{"compound": "SiHCl2 on Si-terminated tetragonal WSi2(112) with 4.0 N(CH3)2 nm⁻² preadsorbed", "system": "1.24 nm² cell", "method": "rev-vdW-DF2", "remark": "this method missed its lab check on clean surfaces; an adsorbed state may be short-lived", "adsorption energy relative to that on the clean surface (positive = destabilized) [eV]": 0.63}
{"compound": "gaseous MeCN", "system": "name: acetonitrile", "method": "binary-encounter-Bethe (BEB) theory on G0W0 levels//ωB97X-D3(BJ)", "remark": "not checked against measurements", "k_ion (Maxwellian electrons, kBT = 2 eV) [m³/s]": 5.4e-17, "k_ion (Maxwellian electrons, kBT = 3 eV) [m³/s]": 6.5e-16, "k_ion (Maxwellian electrons, kBT = 5 eV) [m³/s]": 5.6e-15, "k_ion (Maxwellian electrons, kBT = 10 eV) [m³/s]": 3.6e-14}
{"compound": "adsorbate-free RuO2(110)", "system": "reaction Si2Cl6 → SiCl3* + SiCl3* (dissociative adsorption; SiCl3 = trichlorosilyl), 1.18 nm² cell", "method": "r²SCAN+rVV10", "remark": "this method missed its lab check on barriers; no saddle was found; r2SCAN+rVV10's magnetism here may be an artefact; the barrier from the intact adsorbed state is unknown", "Ea from the start of the path [eV]": 0.00}
{"compound": "the aqueous equilibrium [VO2(C2H4O2)(H2O)3]⁺ + C2H4O2 ⇌ [VO2(C2H4O2)2(H2O)2]⁺ + H2O", "system": "ligand, in any protonation state: acetate", "method": "PBE0-D3(BJ)/SMD//B3LYP-D4 with 12 explicit outer waters", "remark": "not checked against measurements, and ωB97M-V/SMD's mean absolute error on binding constants is 2.5 log units", "log10(Keq) at T = 25 °C": -3.2}
{"compound": "periodic anatase TiO2/SnO2 (001) heterostructure", "system": "1 and 1 cation planes in turn, stress-free, space group I-4m2, the ideal anatase cell's axes a ≤ b", "method": "LDA", "remark": "the same calculation in r2SCAN+rVV10 missed its lab check", "soft-mode share of the a-axis lattice permittivity": 0.56, "soft-mode share of the b-axis lattice permittivity": 0.56}
{"compound": "(110) facet of CuBr", "system": "reaction Cu* + Br* + Hhfac(g) → Cu vacancy + Cu(hfac)(g) + HBr(g) at a top Cu atom (originally bonded to 3 Br), 1.78 nm² cell", "method": "r²SCAN+rVV10", "remark": "this method missed its lab check on which materials etch; the whole slab distorted, so it may not be the real surface", "ΔE_rxn per atom removed (overall reaction) [eV]": 3.00}
{"compound": "dissociation of adsorbed SiHCl3 into adsorbed SiHCl2 and Cl on the I-covered, Si-terminated NbSi2(10-12) surface (5.2 I nm⁻²)", "system": "1.53 nm² cell", "method": "rev-vdW-DF2", "breaking Si-Cl bond distance at the TS [Å]": 2.35, "imaginary frequency of the transition state (magnitude, rigid slab) [1/cm]": 100, "Bader charge on the adsorbate in the transition state (net) [e]": -0.44, "E_ZPE(TS) − E_ZPE(IS) [eV]": -0.03}
{"compound": "ScF3(100) (6-fold coordinated site)", "system": "ligand transfer F* + HCl → Cl* + HF, which hands Cl to a top Sc atom (originally bonded to 6 F), 1.62 nm² cell", "method": "rev-vdW-DF2//r²SCAN+rVV10", "remark": "r2SCAN+rVV10 missed its lab check on barriers; a barrierless path may exist; a higher saddle may lie on the way; a lower path may exist", "E(TS) − E(adsorbed state) [eV]": 0.04, "transition state energy with respect to the separated reactants [eV]": -0.20, "energy barrier of the back reaction from the adsorbed products [eV]": 0.71}
{"compound": "a-Si3N4 surface model with 4.3 NH2 sites and 4.3 NH sites per nm²", "system": "etch step (*N)3Si(NH2) + HF(g) → (*N)3SiF + NH3(g) (HF replacing NH2, with a neighbouring group of the surface as the proton's relay), at the Si that starts bonded to N at 1.72, N at 1.75, N at 1.77 and N at 1.77 Å, whose 1.72 Å bond breaks, 1.16 nm² cell", "method": "transition-state theory on RPBE//r²SCAN+rVV10", "remark": "r2SCAN+rVV10 missed its lab check on barriers; its edge-sharing tetrahedra may be unusually reactive; one patch of a glass that a learned potential made; one site of one small amorphous model; the surface is metastable, as it has a lower form", "common logarithm of the rate in s⁻¹ per empty site for crossing the barrier from the gas at 1 Torr and 250 °C": -6.6, "common logarithm of the rate in s⁻¹ per empty site for crossing the barrier from the gas at 1 Torr and 600 °C": -3.3, "base-10 logarithm of the first-order rate constant in s⁻¹ for reaction of the adsorbed reactant at 25 °C": -12.6, "base-10 logarithm of the first-order rate constant in s⁻¹ for reaction of the adsorbed reactant at 250 °C": -2.0, "base-10 logarithm of the first-order rate constant in s⁻¹ for reaction of the adsorbed reactant at 600 °C": 3.5}
{"compound": "amorphous In-Ga-Zn-O (In:Ga:Zn = 5:1:3)", "system": "In atom (with a share of the trapped electrons; neighbours O at 2.08, 2.25 and 2.37 Å; nearest metal Zn at 2.81 Å; 2.73 Å from the defect) at interstitial H (charge -1; as a hydroxyl; nearest metals In at 2.3 Å, Zn at 2.5 Å, In at 2.5 Å, In at 2.7 Å and Zn at 3.0 Å)", "method": "r2SCAN", "remark": "such values missed their lab check, which had only other elements; a learned potential made the glass; metals trap two of the electrons, and in HSE06 such forms are almost never as stable as charge +1; includes a lasting rearrangement of the glass", "indium-115 quadrupolar coupling C_Q [MHz]": -370, "η (EFG)": 0.43}
{"compound": "Co-doped zinc-blende ZnO (8.33% of cations replaced)", "system": "stress-free, one quasi-random Zn44Co4O48 cell", "method": "r2SCAN", "remark": "not checked against measurements; an electronic state is unsure", "a-axis lattice parameter [Å]": 4.553}
{"compound": "N(CH3)3 adsorbate on Ni2Al3(10-11), Al-terminated", "method": "detailed balance with unit sticking on optB88-vdW//rev-vdW-DF2", "remark": "the same calculation in rev-vdW-DF2 missed its lab check on binding energies", "log₁₀ of the desorption rate coefficient in s⁻¹ at 200 °C": 5.6, "log₁₀ of the desorption rate coefficient in s⁻¹ at 300 °C": 7.5, "log₁₀ of the desorption rate coefficient in s⁻¹ at 400 °C": 8.8}
{"compound": "the aqueous cleavage of the Si-O bond of SiH(SiH3)2-OH (a cluster model of silicon) by water", "system": "3 further explicit waters, in pure water, associative path", "method": "ωB97M-V/SMD//B3LYP-D4", "remark": "this method missed its lab check", "Gibbs free energy of the reactant complex relative to the separated reactants at 25 °C [kJ mol⁻¹]": 12.8, "Gibbs free energy of the first intermediate (adduct) relative to the separated reactants at 25 °C [kJ mol⁻¹]": 95.8, "ΔG of the second intermediate vs. separated reactants (adduct, 25 °C) [kJ mol⁻¹]": 83.9, "Gibbs free energy change from the isolated reactants to transition state 3 (silicon–oxygen bond scission) at 25 °C [kJ mol⁻¹]": 86.1, "relative Gibbs energy of the post-reaction complex (25 °C, separated reactants as zero) [kJ mol⁻¹]": 12.9}
{"compound": "gaseous ZnEt(nPr)", "system": "name: ethyl(propyl)zinc", "method": "G0W0@ωB97X-D3(BJ)//ωB97X-D3(BJ)", "negative of the energy of occupied level 1 relative to vacuum, counted from the highest, degenerate levels grouped [eV]": 8.8}
{"compound": "gallium zinc oxide (amorphous, 1 Ga per 1 Zn)", "system": "O atom (bonded to 2 Ga and 1 Zn at 1.81 to 1.94 Å), defect-free, quenched sample 7", "method": "r²SCAN with semicore states", "remark": "such values missed their lab check; a learned potential made the glass", "electric quadrupole coupling constant C_Q of the O-17 nucleus [MHz]": 5.24}
{"compound": "polar-oriented Al0.25Ga0.75N with Si3N4 overlayers", "system": "Si atom (bonded to 4 N at 1.66 to 1.87 Å; 1.8 Å from the defect's centre; 2.9 Å into the amorphous Si3N4 from the interface at the N face (000-1) of Al0.25Ga0.75N) at an N vacancy (charge +1; 2.3 Å into the amorphous Si3N4 from the interface at the N face (000-1) of Al0.25Ga0.75N) in a stack", "method": "HSE06", "remark": "one small model of the interface; includes a wider rearrangement of the stack; a bond of the stack has broken; a lower structure may be missing", "ground-state intrinsic atomic orbital (IAO) charge on the silicon atom [e]": 1.49}
{"compound": "interstitial Re in amorphous Ir45Ta55", "system": "relaxed from the largest voids, mean over sites", "method": "r2SCAN", "remark": "not checked against measurements; a learned potential made the glass", "insertion energy relative to bulk Re [eV]": 0.61, "saddle-point energy of the lowest-barrier hop relative to bulk Re [eV]": 2.19}
{"compound": "indium gallium oxide (amorphous, 1 In per 5 Ga)", "system": "O atom (bonded to 2 In and 1 Ga at 1.90 to 2.26 Å), defect-free, quenched sample 6", "method": "LAK on r²SCAN geometries", "remark": "such values missed their lab check; a learned potential made the glass", "electric quadrupole coupling constant C_Q of the O-17 nucleus [MHz]": 4.54}
{"compound": "amorphous In-Ga-Zn-O (In:Ga:Zn = 1:3:6)", "system": "O atom (bonded to 4 Zn; 2.45 Å from the defect) at interstitial H (charge -1; as a hydroxyl; nearest metals Zn at 2.4 Å, Zn at 2.4 Å, Ga at 2.6 Å, In at 2.7 Å and Ga at 3.0 Å)", "method": "r2SCAN", "remark": "not checked against measurements; a learned potential made the glass; metals trap two of the electrons, and in HSE06 such forms are almost never as stable as charge +1; includes a lasting rearrangement of the glass; without the cell's charged background, about 0.2 eV higher per unit of positive charge; with the core hole its sign may differ", "O 1s BE shift (initial state only) vs. mean O BE of the defect-free film [eV]": -0.45, "initial-state O 1s core-level binding energy shift relative to the same atom in the defect-free structure [eV]": -0.72}
{"compound": "Si(100)-(2×1) with the dangling bond of each dimer atom saturated by H", "system": "band of the bend of SiH bonded to three Si (4 modes per cell) at the reacting site after the step Si-H* + CoCp2 → Si-C5H5* + CoH(C5H5), 1.2 nm² cell", "method": "r²SCAN+rVV10", "remark": "not checked against measurements; the product may have lower forms", "infrared band strength per cell for out-of-plane polarisation [km/mol]": 0.3}
{"compound": "intermediate formed during Sc–N scission of the ScN model cluster ScCl2(H2O)-NHSc(OH)2(H2O) by aqueous HCl", "system": "3 further explicit waters, etchant at 1 mol/L, its parts already together, a path on which the metal first binds the new group; at this point: with the bond whole and a new group other than water on the metal", "method": "B3LYP-D4/C-PCM", "Sc–N_LG distance (LG: leaving group) [Å]": 2.214}
{"compound": "Sc,P-codoped polar orthorhombic Hf0.5Zr0.5O2 (Pca2₁) with 6.25% Sc and 6.25% P on the cation sites", "system": "stress-free, one quasi-random Hf14Zr14Sc2P2O64 cell, single domain, axis 1 the long one and 3 along the polarization as counted from fluorite", "method": "HSE06", "remark": "not checked against measurements; linear only in small strains", "piezoelectric constant e31 [C/m2]": -1.15, "piezoelectric constant e32 [C/m2]": -1.25, "piezoelectric constant e15 [C/m2]": 0.98, "piezoelectric constant e24 [C/m2]": 1.12}
{"compound": "monoclinic hafnia", "space_group": "P2_1/c", "system": "S–F complex (S_O–F_O), charge 0, spin 1/2, on the O site with 3 Hf at a mean 2.08 Å and the O site with 3 Hf at a mean 2.08 Å, about C1 symmetry, nucleus: F with 3 Hf at 2.14 to 2.30 Å, part of the defect, 2.3 Å from the atom with the most spin", "method": "r²SCAN on HSE06 geometries", "remark": "this charge is never the stable one; in a test radical the isotropic part was over 25% off the all-electron value", "¹⁹F isotropic hyperfine interaction A_iso [MHz]": 82.5, "¹⁹F axial hyperfine parameter (A∥ − a_iso)/2 [MHz]": 14.4}
{"compound": "amorphous indium zinc oxide (1:1 In:Zn) with one O replaced by Cl", "method": "HSE06", "remark": "a learned potential made the glass; not checked against measurements; a lower hop is often missed; one hop doesn't show how mobile it is", "σ(Em,min) over sites, Cl single hop, q = +1 [eV]": 0.51}
{"compound": "the reaction TiBr4* + SiI3* → TiBr3* + SiBrI3* on Si/Ti-terminated C54-TiSi2(131) (axes a < b < c)", "method": "RPBE//rev-vdW-DF2", "remark": "a reactant or product has no intact minimum; further bonds break past the saddle", "activation energy relative to the separately adsorbed reactants [eV]": 1.26}
{"compound": "precursor complex in the gas-phase ligand metathesis of BBr3 with Al(C2H5)3 giving BBr2CH2CH3 and Al(C2H5)2Br", "system": "singlet", "method": "r²SCAN-D4//ωB97X-D3(BJ)", "remark": "not checked against measurements", "H(298 K) − ΣH(free reactants, 298 K) [kJ mol⁻¹]": -24.8}
{"compound": "Ti5Si3 (pentatitanium trisilicide)", "space_group": "P6_3/mcm", "system": "diffusion of interstitial F, in the slowest direction, within the (001) plane", "method": "r²SCAN + harmonic transition-state theory", "remark": "not checked against measurements", "common logarithm of the diffusion constant in m² s⁻¹ at 100 °C": -65.8, "common logarithm of the diffusion constant in m² s⁻¹ at 400 °C": -39.0, "common logarithm of the diffusion constant in m² s⁻¹ at 800 °C": -26.6, "Arrhenius activation energy Ea of diffusion at 400 °C [eV]": 4.45, "common logarithm of the diffusion frequency factor D₀ in m²/s at 400 °C": -5.7}
{"compound": "Mn-doped InGaZnO4 (R3m, 11.1% of Zn sites substituted, 1.4×10²¹ cm⁻³)", "system": "crystal with Ga and Zn in separate layers, periodic array of neutral dopants, at the undoped r2SCAN lattice, no spin-orbit coupling", "method": "HSE06 on r²SCAN geometries", "remark": "not checked against measurements; the valence band edge is ill-defined", "calculated mean energy of the third-lowest majority-spin Mn d level in the gap (above the valence band edge) [eV]": 1.43, "calculated bottom of the third-lowest majority-spin Mn d level in the gap (above the valence band edge) [eV]": 1.42, "calculated top of the third-lowest majority-spin Mn d level in the gap (above the valence band edge) [eV]": 1.44, "filling of the third-lowest majority-spin Mn d level in the gap [%]": 100, "share on Mn of the third-lowest majority-spin Mn d level in the gap [%]": 62}
{"compound": "S-covered Mo(211) at a coverage of 16.5 S atoms/nm², starting from the clean surface", "system": "reaction S(g) → S(surface), 0.97 nm² cell", "method": "rev-vdW-DF2//r²SCAN+rVV10", "remark": "r2SCAN+rVV10 missed its lab check; a rebuilt layer, which a real surface needn't reach; r2SCAN+rVV10's magnetism here may be an artefact", "mean ΔE_rxn from zero up to this coverage [eV]": -4.94}
{"compound": "amorphous Ga-Zn oxide (Ga:Zn = 1:5)", "system": "O atom (bonded to 4 Zn; 2.77 Å from the defect) at an O vacancy holding two H (charge +2; as one H on metal and a hydroxyl; the missing O was bonded to 4 Zn; nearest metals Zn at 1.9 Å, Zn at 2.0 Å, Zn at 2.4 Å, Zn at 2.7 Å and Zn at 3.5 Å)", "method": "HSE06 on r²SCAN geometries", "remark": "such values missed their lab check; a learned potential made the glass", "electric quadrupole coupling constant C_Q of the O-17 nucleus [MHz]": 4.36}
{"compound": "ordered In0.25Al0.75As", "space_group": "P-43m", "system": "substitutional Na impurity at the Al site, an ordered alloy", "method": "r²SCAN with HSE06 band edges + a polaron self-interaction correction", "remark": "not converged with the cell's size; a charge may not be stable", "trap level Et − Ev (−/2−) [eV]": 0.98, "trap depth Ec − Et (−/2−) [eV]": 1.17}
{"compound": "wurtzite GaN", "space_group": "P63mc", "system": "Ca on Ga's site next to Ge on Ga's site, charge 0, atom: Ca with 4 N at 2.22 to 2.25 Å, part of the defect", "method": "r²SCAN ΔSCF", "remark": "such values missed their lab check, which had only other elements", "Ca 2p binding energy minus that of calcium substituting for gallium in charge state -1 [eV]": 0.52, "initial-state contribution to the Ca 2p core-level shift relative to substitutional Ca on the Ga site in charge state -1 [eV]": 0.51, "final-state component of the Ca 2p CLS (vs. Ca_Ga with q = -1) [eV]": 0.01}